Computed values

formula, symmetry, functional, result
monoclinic K3Ac2BiSe6, "C2/m, monoclinic", r2SCAN+rVV10, Bi–Se nearest-neighbor distance 2.99 angstrom; Ac–Se nearest-neighbor distance 3.10 angstrom; K–Se nearest-neighbor distance 3.30 angstrom
rhombohedral Mg4Pt5Sn6, "R3m, rhombohedral", r²SCAN, Mg–Pt nearest-neighbor distance 2.69 angstrom; Pt–Sn nearest-neighbor distance 2.69 angstrom
hexagonal NaTaS2, "P6_3/mmc, hexagonal", r²SCAN, Ta–S nearest-neighbor distance 2.50 angstrom; Na–S nearest-neighbor distance 2.79 angstrom
monoclinic Sr3CuAu, "C2/m, monoclinic", r²SCAN, nearest-neighbour Cu–Cu distance 2.47 angstrom; Sr–Cu nearest-neighbor distance 2.97 angstrom; Sr–Au nearest-neighbor distance 3.21 angstrom